DFT results

| crystal | system | functional | solute-to-nearest-Al distance for the Mg solute [Å] | Mg solute Voronoi volume [Å³] |
|---|---|---|---|---|
| Mg at the Σ5 symmetric tilt grain boundary on the (310) plane with [001] tilt axis in fcc Al | optimal segregation site, A = 1.01 nm² per solute atom | DFT-r2SCAN | 2.94 | 20.6 |